Formula & Case & Method & Remark & Atoms-in-molecules (Bader) charge on the reacting aluminum in the activated complex [e] & Atoms-in-molecules (Bader) charge on the reacting carbon in the activated complex [e] \\
\hline
α-cristobalite SiO2(101) with 4.9 single silanols per nm² & reaction Al-O-H* + AlMe3 → Al-O-AlMe2* + CH4 (next cycle's ligand exchange; following O-H* + AlMe3 → O-AlMe2* + CH4 and then O-AlMe2* + H2O → O-AlMe(OH)* + CH4 and then O-AlMe(OH)* + H2O → O-Al(OH)2* + CH4; the grafted Al is bonded to one O and one OH of the surface), 1.63 nm² cell & r²SCAN+rVV10 & the reference surface relaxed to a lower form; the starting fragment isn't quite the equation's; charges from the smooth valence density & 2.33 & -0.63 \\